- Ga2AlN2P [P3m1], at 10 GPa: r²SCAN average volume per atom 13.0 Å³ per atom
- MnPtZn2 [I4/mmm], at 3 GPa: HISS average volume per atom 14.4 Å³ per atom
- Pt10AlGaAs2 [I4/mmm]: PBEsol average volume per atom 15.5 Å³ per atom
- SrPtGe2 [R-3m]: r²SCAN average volume per atom 21.9 Å³ per atom